Calculated properties

According to ωB97M-V//ωB97X-D3(BJ), the gas-phase dissociative ionization e⁻ + Y(NHMe)3 → Y(NHMe)2 + NHMe⁺ (rearranged) + 2 e⁻ (remark: not checked against measurements) has a reaction threshold energy from thermochemistry at 0 K of 9.78 eV.
At the RPBE//rev-vdW-DF2 level, CH2CHCHCH2-precovered Mo(110) (1.8 CH2CHCHCH2 per nm²) with adsorbed CH2OH (slab cell with a surface area of 1.12 nm²) (remark: the same calculation in rev-vdW-DF2 missed its lab check on clean surfaces; the layer has a lower arrangement that the search missed) shows a reaction energy to form it from the gases CH4, H2O and H2 of 1.46 eV and a change in E_ads with respect to the pristine surface (positive = less strongly bound) of 0.13 eV.
According to PBEsol on HSE06 geometries, the N_{B}-H_{i} associate in h-boron nitride in No. 194 (at the measured lattice, charge -2, spin 1/2, about C1 symmetry, nucleus: B with 4 N at 1.53 to 1.56 Å, 1.56 Å from the atom with the most spin) has a ¹¹B Fermi contact term A_iso of -9.13 MHz, a dipolar hyperfine coupling T of ¹¹B (A∥ = a_iso + 2T) of 1.90 MHz, a ¹¹B quadrupolar coupling constant C_Q of 0.68 MHz and a ∫(ρ↑ − ρ↓) dV over the atom's Voronoi cell of 0.004 electrons.
According to LAK on r2SCAN geometries, an O atom (bonded to 2 In and 1 Ga; 3.18 Å from the defect) at an O vacancy (charge +2; the missing O was bonded to 1 In and 2 Ga; nearest metals Ga at 1.8 Å, Ga at 2.3 Å, In at 2.5 Å, In at 3.1 Å and In at 3.4 Å) in a-In-Ga-O (cation ratio In:Ga = 1:1) (remark: such values missed their lab check; a learned potential made the glass; the sign means little, as η is near 1) has a ¹⁷O QCC (C_Q) of -4.18 MHz.
According to r2SCAN+rVV10, a 180° domain wall on the (010) plane of Pca2_1 HfO2 (Pbca-like wall (tetragonal mode reversed, polar layers in register), ε_a = 0%, ε_b = -1.5%) has a mean hafnium bond length at the transition state of the moving domain wall of 2.175 angstrom.
At the r2SCAN level, the C_{O}-Ta_{Zr} associate in m-zirconium dioxide (charge -1, on the O site with 4 Zr at 2.15 to 2.27 Å, atom: C with 1 Ta at 1.98 Å and 3 Zr at 2.18 to 2.24 Å, part of the defect) shows a ground-state Bader charge of C of -1.69 e.
According to r2SCAN on r2SCAN+rVV10 geometries, an F atom (bonded to 3 Ta of the surface; one of 2 alike) of reacted NF3 (split into N (on Ta) and 3 × F (on Ta)) on clean Ta(110) (surface coverage 0.81 nm⁻²) (remark: other products may be lower) has a ground-state Bader charge of F of -0.77 e, a final-state partial charge on F from Bader analysis, including the charge of the core hole of -0.09 e, an increase in the adsorbate's Bader electron population with the core hole (an overestimate of the charge transfer) of 0.32 and a spread of initial-state F 1s binding-energy shifts over like sites (maximum minus minimum) of 0.08 eV.
At the r2SCAN level, an O atom (bonded to 2 In and 1 Ga; 2.61 Å from the defect) at an O vacancy (charge +2; the missing O was bonded to 2 In and 2 Ga; nearest metals Ga at 2.3 Å, In at 2.3 Å, Ga at 2.4 Å, In at 2.6 Å and Ga at 3.4 Å) in a-In-Ga-O (cation ratio In:Ga = 3:1) (remark: not checked against measurements; a learned potential made the glass; includes a lasting rearrangement of the glass; without the cell's charged background, about 0.2 eV higher per unit of positive charge; with the core hole its sign may differ) shows an O 1s BE shift (initial state only) vs. mean O BE of the defect-free film of 0.34 eV and an initial-state ΔBE(O 1s) vs. the same atom without the defect of 0.43 eV.
According to PBE0-D3(BJ)/SMD//B3LYP-D4 with no outer waters, ligand substitution in water ([Sc(C3H2O4)(H2O)4]⁺ + C3H2O4²⁻ ⇄ [Sc(C3H2O4)2(H2O)2]⁻ + 2 H2O) (ligand, in any protonation state: malonate) (remark: the same calculation in ωB97M-V/SMD missed its lab check; the method's mean absolute error on like measurements is 10.0 log units) has a log K for binding at 25 °C of 17.3.
According to HISS, V_O near the interface of SiO2 on Si0.5Ge0.5(001), Si0.5Ge0.5 lattice-matched in plane to Si (0.9 Å into the Si0.5Ge0.5 from interface 1, total charge 0, reaction: among the atoms of Si-Si + NH3, a step that breaks N-H and forms Si-H) (remark: one path at one site in one model; a more direct path may be much lower; not checked against measurements) has an apparent activation energy relative to the separated neutral site and gas-phase NH3 of 0.22 eV.
At the r2SCAN+rVV10//rev-vdW-DF2 level, N2O* → NO* + N* on Rh(111) already carrying 9.9 × 10¹⁴ O adatoms/cm² (slab cell with a surface area of 1.01 nm²) (remark: not checked against measurements; the layer rearranges into a higher form than its reference, and a lower one may exist; the search may have missed a lower arrangement of the layer; the slab's lower magnetic state isn't used) shows a reaction energy with each species adsorbed separately of 0.05 eV.
According to harmonic transition-state theory on rev-vdW-DF2, dissociation of adsorbed HCOOH into adsorbed HCO and OH on Ru(10-15) with 1.8 ethylcyclopentadienyl (EtCp) per nm² already adsorbed (slab cell with a surface area of 1.69 nm²) (remark: this method missed its lab check on clean surfaces' barriers; an adsorbed state may be short-lived) has a log₁₀ of the forward rate constant k_f (s⁻¹) at 200 °C of 7.8, a log₁₀ of the forward rate constant k_f (s⁻¹) at 300 °C of 8.8 and a log₁₀ of the forward rate constant k_f (s⁻¹) at 400 °C of 9.4.
At the HSE06 on r2SCAN geometries level, an H atom (neighbours Ga at 1.57 Å (which has 4 O), In at 2.10 Å (3 O); nearest O at 2.41 and 2.69 Å) at an O vacancy holding one H (charge -1; as H on metal; the missing O was bonded to 1 In and 2 Ga; nearest metals In at 1.5 Å, Ga at 2.1 Å, Ga at 2.1 Å, In at 3.2 Å and Ga at 3.4 Å) in a-In-Ga-O (cation ratio In:Ga = 2:1) (remark: such values missed their lab check, which had only other elements; a learned potential made the glass; the structure isn't a minimum in HSE06; it may ionize in a larger cell; metals trap two of the electrons, and in HSE06 such forms are almost never as stable as charge +1) shows a ²H quadrupole coupling constant C_Q of 0.080 MHz and a quadrupole asymmetry parameter η of 0.13.
At the HSE06 level, Mn_{Nb} in rhombohedral lithium niobate in No. 161 (remark: a charge may not be stable; a further charge may be stable; this method missed its lab check) shows a lowest stable charge state of -3 e.
According to r2SCAN+rVV10//rev-vdW-DF2, SiHI2 adsorbed on Si-terminated IrSi(011) (axes b < a < c) precovered with 2.5 CH2CHCH2 per nm² (slab cell with a surface area of 1.57 nm²) (remark: the same calculation in rev-vdW-DF2 missed its lab check on clean surfaces; the layer rearranges into a higher form than its reference, and a lower one may exist; an adsorbed state may be short-lived) has a change in E_ads with respect to the pristine surface (positive = less strongly bound) of 0.69 eV.
According to rev-vdW-DF2 on r2SCAN+rVV10 geometries, the reaction Si-O + NH3 → Si-NH2 + H-O of one molecule with one Si-O bond in Hf2Si2O5N2 in the amorphous state (at one 1.61 Å bond picked for a low product, with the attacked Si bonded to 3 O and 1 N, and the leaving O to 1 Si and 1 Hf at an angle of 97° to the bond) (remark: barely checked against measurements; a learned potential made the glass; probably about 0.2 eV too low, to judge by coupled cluster on molecules; the search is unsure in glasses with a metal; the highest of 2 saddles) has a reaction barrier measured from the free molecule and the empty glass of 1.07 eV.
At the PBEsol ΔSCF on r2SCAN+rVV10 geometries level, a C atom (in C5HF6O2; bonded to 3 F and C; one of 2 alike) of reacted hexafluoroacetylacetone (enol) (split into C5HF6O2 (on In) and H (on O)) on bixbyite In2O3(111) fluorinated to 3.4 bridge-bonded F atoms nm⁻² (surface coverage 0.56 nm⁻²) (remark: not checked against measurements; other products may be lower) shows a C 1s core-level shift relative to C bonded to 3 F and C in gas-phase Hhfac, averaged over 2 such atoms of -1.11 eV.
According to r2SCAN+rVV10//rev-vdW-DF2, H2O on Ir(211) with 1.6 preadsorbed MeCp ligands per nm² (slab cell with a surface area of 1.82 nm²) (remark: the same calculation in rev-vdW-DF2 missed its lab check on clean surfaces; the clean surface's cell may differ in width) has a change in E_ads with respect to the pristine surface (positive = less strongly bound) of 0.10 eV.
According to RPBE on rescaled r2SCAN geometries, P trapped at a vacancy of Ti in TiAlN2 in No. 141 (P coordinated by 3 N, one Al_Ti antisite, vacancy formation included, P from PH3 releasing H2, removed Ti referenced to elemental Ti) (remark: not checked against measurements) has a solution energy E_sol excluding zero-point energy of 5.79 eV and an impurity solution energy after r2SCAN zero-point correction of 5.64 eV.
According to HSE06-D3(BJ)//r2SCAN+rVV10, the reaction Te(C2H5)2(g) → TeC2H5* + C2H5* (dissociative adsorption; TeC2H5 goes to the Ga atom and C2H5 to the P atom) at two bonded surface atoms (bare Ga and bare P) on clean GaP(110) (1.25 nm² cell) (remark: its k-points omit Γ, so the gap may be too wide) has a calculated thin-slab band gap with surface states for the starting surface of 2.34 eV, a pre-reaction HOMO level of the slab relative to E_vac of -6.03 eV, a slab ε_LUMO referenced to the vacuum level (before reaction) of -3.69 eV, a calculated gap between the highest occupied and lowest unoccupied levels of the thin slab at the transition state (surface states included) of 1.70 eV and a calculated energy gap of the thin slab including surface states with the products bound to the surface of 1.75 eV.
At the HISS level, an O vacancy with added H and OH near the interface of SiO2 on Si(001) (model 2) (0.8 Å from interface 1 on the Si side) (remark: one site in one model; one charge is only metastable; a lower structure may be missing; the same calculation in HSE06 missed its lab check) shows a (+2/0) charge transition level above the Si VBM of -0.30 eV and a (+1/0) charge transition level above the Si VBM of -1.07 eV.
According to r2SCAN, Sn on As's site in zinc-blende GaAs in F-43m (charge +1, 2 unpaired electrons) (remark: rough, as its electronic state depends on the k-points; sensitive to a small gap between the defect's levels) has an on-site IFC of Sn (softest axis) of 7.7 eV/Å², an intermediate principal value of the onsite force-constant tensor Φ_ii of the tin atom of 7.7 eV/Å² and a largest eigenvalue of the on-site force-constant matrix of Sn of 11.4 eV/Å².
At the DD-PBE0 on r2SCAN geometries level, an extra Al atom in amorphous Al2SiO5 (charge 0, mean over cells' lowest sites) (remark: not checked against measurements; a learned potential made the glass; charge or spin leaves the guest in some cells) shows an E_sol (ref. free Al atom) of -2.12 eV.
At the HSE06+D3(BJ)//r2SCAN+rVV10 level, a 6-atom In cluster on bare β-Si3N4(0001) (unreacted with the surface) (remark: the same calculation in r2SCAN+rVV10 missed its lab check; the surface is metastable, as it has a lower form) shows an energy change on going from the flat-lying to the heaped or upright form of 1.27 eV.